First-principles data

Task: estimate the PBEsol on HSE06 geometries result for the mean line of the regular C atoms inside the 4H-SiC in a stack of SiO2 on the polar faces of 4H-SiC (model 3) (remark: one small model of the interface).
Answer: std. dev. over atoms of the initial-state C 1s BE shift 0.09 eV